Computed values

Q: What does RPBE give for Mo_5 cluster on the bare (0001) surface of θ-TaN with Ta as the outermost layer (most stable cluster geometry obtained, surface reaction not included) (remark: the same calculation in r2SCAN+rVV10 missed its lab check)?
A: The binding energy per atom relative to isolated adatoms (positive = bound) is 0.35 eV, the energy to remove one atom from the cluster as an isolated adatom is 0.14 eV, the ΔE per atom relative to bulk metal is 0.54 eV, the binding energy per atom relative to free atoms (positive = bound) is 5.11 eV and the reaction energy for dissociation into adsorbed fragments of 3 and 2 atoms is 0.11 eV.

Q: What does rev-vdW-DF2 give for Ir(acac)2 adsorbed on Si-terminated IrSi(011) (axes b < a < c) (acac: acetylacetonate) (remark: this method missed its lab check)?
A: The formation energy referenced to solid Ir and gas-phase CH₄, H₂O and H₂ is 8.52 eV.

Q: What does ωB97X-V give for the transition state of the gas-phase reaction MoOCl4 + SiH(OSiH3)3 → MoO(Si(OSiH3)3)Cl3 + HCl (singlet path; second reactant: a molecular model of a hydride; surface modeled: silica)?
A: The modulus of the imaginary frequency ω‡ is 877 cm^-1, the length of the extra molybdenum-hydrogen bond connecting the two reaction partners is 1.91 Å, the Mayer bond index of the additional Mo–H bond joining the two reactants is 0.24 and the Hirshfeld charge of the first reactant fragment is -0.05 e.

Task: estimate the DFT-r2SCAN result for an In atom (bonded to 5 O; 2.68 Å from the defect) at interstitial H (charge +1; as a hydroxyl; nearest metals In at 2.5 Å, In at 2.7 Å, In at 2.7 Å, Ga at 2.8 Å and Ga at 2.9 Å) in amorphous indium-gallium oxide (3:1 In:Ga) (remark: not checked against measurements; a learned potential made the glass; includes a lasting rearrangement of the glass; without the cell's charged background, about 0.2 eV higher per unit of positive charge; with the core hole its sign may differ).
Answer: initial-state contribution to the In 1s binding energy shift from the average over In atoms in the defect-free film 0.32 eV and In 1s binding energy shift in the initial-state approximation, relative to the same atom without the defect 0.20 eV

Q: What does optB88-vdW//rev-vdW-DF2 give for CH₃ adlayer on Al-terminated RuAl(100) (periodic surface cell of 1.07 square nanometres) (remark: not checked against measurements)?
A: The integral adsorption energy per adsorbate at 9.3 nm⁻² (negative if bound) is -2.00 eV, the integral adsorption energy per adsorbate at 10.2 nm⁻² (negative if bound) is -1.84 eV and the integral adsorption energy per adsorbate at 11.2 nm⁻² (negative if bound) is -1.67 eV.

Task: estimate the r2SCAN-D4//ωB97X-D3(BJ) result for gaseous CoCl2(NMe3)⁺ (quintet, in loosely held pieces, cation of: dichloro(trimethylamine)cobalt) (remark: the triplet is spin-contaminated, so the true gap may differ much; a ground state's spin is unsure).
Answer: ΔE_elec(triplet − quintet) -0.19 eV

Task: estimate the DFT-r2SCAN result for a Ga atom (bonded to 4 O and 1 H; to 5 O without the defect; 1.93 Å from the defect) at an O vacancy holding one H (charge -1; as H on metal; the missing O was bonded to 3 Ga; nearest metals Ga at 1.3 Å, Ga at 1.6 Å, Ga at 2.6 Å, Ga at 3.5 Å and Ga at 3.5 Å) in amorphous Ga2O3 (remark: not checked against measurements; a learned potential made the glass; metals trap two of the electrons, and in HSE06 such forms are almost never as stable as charge +1; without the cell's charged background, about 0.2 eV higher per unit of positive charge; with the core hole its sign may differ).
Answer: initial-state contribution to the Ga 1s binding energy shift from the average over Ga atoms in the defect-free film -0.22 eV and Ga 1s binding energy shift in the initial-state approximation, relative to the same atom without the defect -0.14 eV

Q: What does LAK on r2SCAN geometries give for a Ga atom (bonded to 4 O; 4.00 Å from the defect) at an O vacancy holding one H (charge +1; as H on metal; the missing O was bonded to 1 Ga and 2 Zn; nearest metals Ga at 1.7 Å, Zn at 2.0 Å, Ga at 3.0 Å, Zn at 3.1 Å and Ga at 3.7 Å) in amorphous InGaZnO4 of low density (5.53 g/cm³) (remark: such values missed their lab check; a learned potential made the glass)?
A: The ⁷¹Ga QCC (C_Q) is 31.7 MHz.

Task: estimate the rev-vdW-DF2//r2SCAN+rVV10 result for the reaction Ru(PhEt)(Et-chd·H)* + H2 → Ru(Et-chd·H)(H2)* + PhEt (with further changes of bonds) on methylated amorphous SiO2 (a model of SiOCH), with 2.8 Si-CH3 and 1.4 OH per nm², carrying the product of O-H* + Ru(PhEt)(Et-chd) → O-Ru(PhEt)(Et-chd·H)* (1.45 nm² periodic slab model) (remark: not checked against measurements; a structure isn't fully relaxed; one patch of a glass that a learned potential made; other bonds change too; the slab may have a lower form).
Answer: E(adsorbed products) − E(separated reactants) -0.06 eV, energy of the separated products relative to the separated reactants 0.43 eV and desorption energy of the gaseous by-product 0.49 eV

Task: estimate the transition-state theory on rev-vdW-DF2//r2SCAN+rVV10 result for the reaction Mo(CO)6 → Mo(CO)5* + CO* at a full inhibitor layer of butanoic acid (bound by nPrCOOH → C4H7O* + O* + ½ H2; 3.9 per nm²) on Mo(110) (clean surface) (10 Pa gas pressure, 1.54 nm² cell) (remark: not checked against measurements; an unconfirmed saddle; the inhibitors move aside, over an unknown barrier; with estimated vibrations).
Answer: log10 k_fwd (k_fwd in s⁻¹, adsorbed reactant) at 250 °C -9.6

Task: estimate the r2SCAN+rVV10 result for the reaction Al* + TMEDA(g) → Al(TMEDA)* (TMEDA = tetramethylethylenediamine) at a top Al atom (originally bonded to 5 F) on 5-coordinate surface site on α-AlF₃(011̄2) (in-plane supercell area: 1.92 nm2) (remark: not checked against measurements).
Answer: ligand uptake energy (negative = exothermic) -2.87 eV

Task: estimate the ωB97M-V/SMD//B3LYP-D4 result for the first transition state in the aqueous cleavage of the Si-Si bond of SiH3-SiH3 (a cluster model of silicon) by water (helped by NH3) (3 further explicit waters, etchant at 1 mol/L, associative path; at this point: Si-O forms and H transfer).
Answer: WBI of the Si–Si bond to the leaving group 0.99, net atomic charge of the silicon centre from intrinsic atomic orbitals 0.46 e, partial charge on the leaving silicon from intrinsic atomic orbital analysis 0.36 e and Wiberg index for the partially formed Si-O bond 0.21